Relaxed structures from a DFT study of CH2CHCH2 adsorbed on Ir(100)

They can include metastable forms and reference structures, such as a clean host or a free molecule. Learned potentials proposed many of the starting structures, and made any amorphous part.

A slab (C3H5Ir80), relaxed in rev-vdW-DF2 with the first 48 atoms held:
88
Lattice="10.9144 0 0 0 10.9144 0 0 0 22.5" pbc="T T F"
Ir 0 0 6
Ir 2.729 0 6
Ir 5.457 0 6
Ir 8.186 0 6
Ir 0 2.729 6
Ir 2.729 2.729 6
Ir 5.457 2.729 6
Ir 8.186 2.729 6
Ir 0 5.457 6
Ir 2.729 5.457 6
Ir 5.457 5.457 6
Ir 8.186 5.457 6
Ir 0 8.186 6
Ir 2.729 8.186 6
Ir 5.457 8.186 6
Ir 8.186 8.186 6
Ir 1.364 1.364 7.929
Ir 4.093 1.364 7.929
Ir 6.822 1.364 7.929
Ir 9.55 1.364 7.929
Ir 1.364 4.093 7.929
Ir 4.093 4.093 7.929
Ir 6.822 4.093 7.929
Ir 9.55 4.093 7.929
Ir 1.364 6.822 7.929
Ir 4.093 6.822 7.929
Ir 6.822 6.822 7.929
Ir 9.55 6.822 7.929
Ir 1.364 9.55 7.929
Ir 4.093 9.55 7.929
Ir 6.822 9.55 7.929
Ir 9.55 9.55 7.929
Ir 0 0 9.859
Ir 2.729 0 9.859
Ir 5.457 0 9.859
Ir 8.186 0 9.859
Ir 0 2.729 9.859
Ir 2.729 2.729 9.859
Ir 5.457 2.729 9.859
Ir 8.186 2.729 9.859
Ir 0 5.457 9.859
Ir 2.729 5.457 9.859
Ir 5.457 5.457 9.859
Ir 8.186 5.457 9.859
Ir 0 8.186 9.859
Ir 2.729 8.186 9.859
Ir 5.457 8.186 9.859
Ir 8.186 8.186 9.859
Ir 1.364 1.364 11.829
Ir 4.088 1.366 11.833
Ir 6.819 1.361 11.816
Ir 9.55 1.365 11.83
Ir 1.369 4.098 11.818
Ir 4.09 4.083 11.829
Ir 6.819 4.092 11.815
Ir 9.549 4.092 11.829
Ir 1.354 6.819 11.829
Ir 4.095 6.824 11.809
Ir 6.826 6.825 11.814
Ir 9.552 6.817 11.833
Ir 1.363 9.548 11.815
Ir 6.821 9.55 11.816
Ir 9.547 9.547 11.816
Ir 4.097 9.555 11.814
Ir 8.185 -0.001 13.641
Ir 5.467 2.727 13.646
Ir 8.169 2.727 13.641
Ir 2.754 5.483 13.621
Ir 5.462 5.461 13.635
Ir 8.169 5.458 13.639
Ir 2.732 8.19 13.635
Ir 5.456 8.184 13.638
Ir 8.184 8.187 13.64
Ir 10.913 8.196 13.646
Ir 2.729 10.898 13.639
Ir 5.459 10.913 13.64
Ir 10.913 10.897 13.641
Ir 0.013 2.742 13.672
Ir 2.712 2.739 13.7
Ir 0.011 5.44 13.7
C 2.038 2.96 15.731
C 0.597 3.325 15.693
C 0.231 4.767 15.731
H 2.224 1.98 16.19
H 2.689 3.734 16.166
H 10.165 4.953 16.19
H 1.005 5.418 16.166
H 10.842 2.657 16.258

A slab (C3H5Ir80), relaxed in rev-vdW-DF2 with the first 48 atoms held:
88
Lattice="10.9144 0 0 0 10.9144 0 0 0 22.5" pbc="T T F"
Ir 0 0 6
Ir 2.729 0 6
Ir 5.457 0 6
Ir 8.186 0 6
Ir 0 2.729 6
Ir 2.729 2.729 6
Ir 5.457 2.729 6
Ir 8.186 2.729 6
Ir 0 5.457 6
Ir 2.729 5.457 6
Ir 5.457 5.457 6
Ir 8.186 5.457 6
Ir 0 8.186 6
Ir 2.729 8.186 6
Ir 5.457 8.186 6
Ir 8.186 8.186 6
Ir 1.364 1.364 7.929
Ir 4.093 1.364 7.929
Ir 6.822 1.364 7.929
Ir 9.55 1.364 7.929
Ir 1.364 4.093 7.929
Ir 4.093 4.093 7.929
Ir 6.822 4.093 7.929
Ir 9.55 4.093 7.929
Ir 1.364 6.822 7.929
Ir 4.093 6.822 7.929
Ir 6.822 6.822 7.929
Ir 9.55 6.822 7.929
Ir 1.364 9.55 7.929
Ir 4.093 9.55 7.929
Ir 6.822 9.55 7.929
Ir 9.55 9.55 7.929
Ir 0 0 9.859
Ir 2.729 0 9.859
Ir 5.457 0 9.859
Ir 8.186 0 9.859
Ir 0 2.729 9.859
Ir 2.729 2.729 9.859
Ir 5.457 2.729 9.859
Ir 8.186 2.729 9.859
Ir 0 5.457 9.859
Ir 2.729 5.457 9.859
Ir 5.457 5.457 9.859
Ir 8.186 5.457 9.859
Ir 0 8.186 9.859
Ir 2.729 8.186 9.859
Ir 5.457 8.186 9.859
Ir 8.186 8.186 9.859
Ir 1.369 1.372 11.831
Ir 4.084 1.377 11.835
Ir 6.822 1.359 11.809
Ir 9.55 1.358 11.809
Ir 4.084 4.093 11.848
Ir 6.822 4.093 11.809
Ir 9.553 4.093 11.808
Ir 1.369 6.814 11.831
Ir 4.084 6.809 11.835
Ir 6.822 6.827 11.809
Ir 9.55 6.828 11.809
Ir 1.365 9.55 11.816
Ir 4.096 9.55 11.813
Ir 6.825 9.55 11.812
Ir 9.549 9.55 11.814
Ir 1.375 4.093 11.86
Ir 5.49 2.724 13.631
Ir 8.188 2.728 13.632
Ir 10.879 2.718 13.634
Ir 5.49 5.462 13.631
Ir 8.188 5.458 13.632
Ir 10.879 5.468 13.633
Ir 2.729 8.206 13.637
Ir 5.464 8.191 13.638
Ir 8.186 8.187 13.637
Ir 10.911 8.189 13.639
Ir 2.729 10.895 13.637
Ir 5.464 10.909 13.638
Ir 8.186 10.913 13.637
Ir 10.911 10.911 13.639
Ir 2.742 2.692 13.738
Ir 2.742 5.494 13.737
C 2.301 4.09 15.835
C 2.951 2.808 15.871
H 1.21 4.088 15.935
C 2.945 5.376 15.87
H 4.007 2.793 16.161
H 4.001 5.396 16.161
H 2.364 1.987 16.297
H 2.355 6.194 16.295

A slab (C3H5Ir80), relaxed in rev-vdW-DF2 with the first 48 atoms held:
88
Lattice="10.9144 0 0 0 10.9144 0 0 0 22.5" pbc="T T F"
Ir 0 0 6
Ir 2.729 0 6
Ir 5.457 0 6
Ir 8.186 0 6
Ir 0 2.729 6
Ir 2.729 2.729 6
Ir 5.457 2.729 6
Ir 8.186 2.729 6
Ir 0 5.457 6
Ir 2.729 5.457 6
Ir 5.457 5.457 6
Ir 8.186 5.457 6
Ir 0 8.186 6
Ir 2.729 8.186 6
Ir 5.457 8.186 6
Ir 8.186 8.186 6
Ir 1.364 1.364 7.929
Ir 4.093 1.364 7.929
Ir 6.822 1.364 7.929
Ir 9.55 1.364 7.929
Ir 1.364 4.093 7.929
Ir 4.093 4.093 7.929
Ir 6.822 4.093 7.929
Ir 9.55 4.093 7.929
Ir 1.364 6.822 7.929
Ir 4.093 6.822 7.929
Ir 6.822 6.822 7.929
Ir 9.55 6.822 7.929
Ir 1.364 9.55 7.929
Ir 4.093 9.55 7.929
Ir 6.822 9.55 7.929
Ir 9.55 9.55 7.929
Ir 0 0 9.859
Ir 2.729 0 9.859
Ir 5.457 0 9.859
Ir 8.186 0 9.859
Ir 0 2.729 9.859
Ir 2.729 2.729 9.859
Ir 5.457 2.729 9.859
Ir 8.186 2.729 9.859
Ir 0 5.457 9.859
Ir 2.729 5.457 9.859
Ir 5.457 5.457 9.859
Ir 8.186 5.457 9.859
Ir 0 8.186 9.859
Ir 2.729 8.186 9.859
Ir 5.457 8.186 9.859
Ir 8.186 8.186 9.859
Ir 1.364 1.373 11.848
Ir 4.081 1.373 11.835
Ir 6.821 1.361 11.813
Ir 9.562 1.373 11.835
Ir 4.085 4.089 11.831
Ir 6.822 4.092 11.816
Ir 9.558 4.088 11.831
Ir 1.364 6.818 11.808
Ir 4.099 6.822 11.809
Ir 6.822 6.823 11.814
Ir 9.544 6.821 11.809
Ir 4.098 9.549 11.809
Ir 6.821 9.546 11.812
Ir 9.545 9.549 11.809
Ir 1.364 9.55 11.809
Ir 1.364 4.082 11.859
Ir 5.477 2.728 13.636
Ir 8.166 2.728 13.636
Ir 2.74 5.492 13.633
Ir 5.461 5.461 13.639
Ir 8.182 5.461 13.639
Ir 10.903 5.493 13.633
Ir -0.001 8.184 13.632
Ir 2.729 8.184 13.632
Ir 5.458 8.186 13.637
Ir 8.185 8.186 13.637
Ir 2.733 10.881 13.631
Ir 5.462 10.908 13.638
Ir 8.18 10.908 13.638
Ir 10.91 10.881 13.631
Ir 2.765 2.716 13.735
Ir 10.877 2.715 13.737
C 1.351 3.158 15.83
C 0.073 2.502 15.87
C 2.638 2.515 15.866
H 1.345 4.248 15.932
H 0.067 1.444 16.158
H 2.653 1.459 16.159
H 3.453 3.105 16.296
H 10.163 3.081 16.297

A slab (C3H5Ir80), relaxed in rev-vdW-DF2 with the first 48 atoms held:
88
Lattice="10.9144 0 0 0 10.9144 0 0 0 22.5" pbc="T T F"
Ir 0 0 6
Ir 2.729 0 6
Ir 5.457 0 6
Ir 8.186 0 6
Ir 0 2.729 6
Ir 2.729 2.729 6
Ir 5.457 2.729 6
Ir 8.186 2.729 6
Ir 0 5.457 6
Ir 2.729 5.457 6
Ir 5.457 5.457 6
Ir 8.186 5.457 6
Ir 0 8.186 6
Ir 2.729 8.186 6
Ir 5.457 8.186 6
Ir 8.186 8.186 6
Ir 1.364 1.364 7.929
Ir 4.093 1.364 7.929
Ir 6.822 1.364 7.929
Ir 9.55 1.364 7.929
Ir 1.364 4.093 7.929
Ir 4.093 4.093 7.929
Ir 6.822 4.093 7.929
Ir 9.55 4.093 7.929
Ir 1.364 6.822 7.929
Ir 4.093 6.822 7.929
Ir 6.822 6.822 7.929
Ir 9.55 6.822 7.929
Ir 1.364 9.55 7.929
Ir 4.093 9.55 7.929
Ir 6.822 9.55 7.929
Ir 9.55 9.55 7.929
Ir 0 0 9.859
Ir 2.729 0 9.859
Ir 5.457 0 9.859
Ir 8.186 0 9.859
Ir 0 2.729 9.859
Ir 2.729 2.729 9.859
Ir 5.457 2.729 9.859
Ir 8.186 2.729 9.859
Ir 0 5.457 9.859
Ir 2.729 5.457 9.859
Ir 5.457 5.457 9.859
Ir 8.186 5.457 9.859
Ir 0 8.186 9.859
Ir 2.729 8.186 9.859
Ir 5.457 8.186 9.859
Ir 8.186 8.186 9.859
Ir 1.377 1.374 11.829
Ir 4.093 1.378 11.84
Ir 6.809 1.374 11.829
Ir 9.55 1.36 11.807
Ir 1.361 4.091 11.818
Ir 4.093 4.098 11.837
Ir 6.825 4.091 11.818
Ir 9.55 4.096 11.803
Ir 1.375 6.812 11.821
Ir 4.093 6.809 11.83
Ir 6.811 6.812 11.821
Ir 9.55 6.835 11.802
Ir 1.363 9.553 11.812
Ir 4.093 9.553 11.813
Ir 6.823 9.553 11.812
Ir 9.55 9.555 11.817
Ir 8.189 0.001 13.638
Ir 10.912 0.001 13.638
Ir 8.211 2.73 13.629
Ir 10.89 2.73 13.628
Ir 8.211 5.464 13.627
Ir 10.89 5.463 13.627
Ir 2.725 8.205 13.638
Ir 5.461 8.205 13.638
Ir 8.189 8.19 13.636
Ir 10.911 8.19 13.636
Ir 2.726 10.898 13.641
Ir 5.46 10.898 13.641
Ir 2.691 2.692 13.713
Ir 5.495 2.692 13.713
Ir 2.683 5.522 13.702
Ir 5.503 5.523 13.702
C 2.821 3.87 15.48
C 5.372 3.876 15.478
H 2.888 5.035 15.543
H 5.299 5.042 15.542
C 4.098 3.225 15.706
H 1.98 3.58 16.117
H 6.217 3.59 16.112
H 4.101 2.321 16.32

A slab (C3H5Ir80), relaxed in rev-vdW-DF2 with the first 48 atoms held:
88
Lattice="10.9144 0 0 0 10.9144 0 0 0 22.5" pbc="T T F"
Ir 0 0 6
Ir 2.729 0 6
Ir 5.457 0 6
Ir 8.186 0 6
Ir 0 2.729 6
Ir 2.729 2.729 6
Ir 5.457 2.729 6
Ir 8.186 2.729 6
Ir 0 5.457 6
Ir 2.729 5.457 6
Ir 5.457 5.457 6
Ir 8.186 5.457 6
Ir 0 8.186 6
Ir 2.729 8.186 6
Ir 5.457 8.186 6
Ir 8.186 8.186 6
Ir 1.364 1.364 7.929
Ir 4.093 1.364 7.929
Ir 6.822 1.364 7.929
Ir 9.55 1.364 7.929
Ir 1.364 4.093 7.929
Ir 4.093 4.093 7.929
Ir 6.822 4.093 7.929
Ir 9.55 4.093 7.929
Ir 1.364 6.822 7.929
Ir 4.093 6.822 7.929
Ir 6.822 6.822 7.929
Ir 9.55 6.822 7.929
Ir 1.364 9.55 7.929
Ir 4.093 9.55 7.929
Ir 6.822 9.55 7.929
Ir 9.55 9.55 7.929
Ir 0 0 9.859
Ir 2.729 0 9.859
Ir 5.457 0 9.859
Ir 8.186 0 9.859
Ir 0 2.729 9.859
Ir 2.729 2.729 9.859
Ir 5.457 2.729 9.859
Ir 8.186 2.729 9.859
Ir 0 5.457 9.859
Ir 2.729 5.457 9.859
Ir 5.457 5.457 9.859
Ir 8.186 5.457 9.859
Ir 0 8.186 9.859
Ir 2.729 8.186 9.859
Ir 5.457 8.186 9.859
Ir 8.186 8.186 9.859
Ir 1.36 1.357 11.831
Ir 4.093 1.371 11.809
Ir 6.821 1.37 11.809
Ir 9.559 1.352 11.835
Ir 1.364 4.093 11.816
Ir 4.094 4.093 11.814
Ir 6.818 4.093 11.812
Ir 9.547 4.093 11.813
Ir 1.359 6.829 11.831
Ir 4.093 6.815 11.809
Ir 6.821 6.816 11.809
Ir 9.559 6.834 11.835
Ir 9.559 9.55 11.848
Ir 4.09 9.55 11.808
Ir 6.822 9.55 11.809
Ir 1.354 9.55 11.859
Ir 2.764 0.011 13.633
Ir 5.455 0 13.632
Ir 8.153 0.005 13.631
Ir -0.001 2.748 13.636
Ir 2.732 2.732 13.639
Ir 5.457 2.73 13.637
Ir 8.179 2.734 13.638
Ir -0.001 5.437 13.636
Ir 2.732 5.454 13.639
Ir 5.457 5.456 13.637
Ir 8.179 5.452 13.638
Ir 2.764 8.175 13.633
Ir 5.455 8.185 13.632
Ir 8.152 8.181 13.631
Ir 10.901 0.036 13.735
Ir 10.901 8.149 13.737
C 0.43 9.538 15.83
C 10.689 8.26 15.87
H 1.521 9.533 15.932
C 10.701 10.825 15.866
H 9.631 8.254 16.159
H 9.645 10.84 16.159
H 0.376 0.726 16.296
H 0.354 7.437 16.297
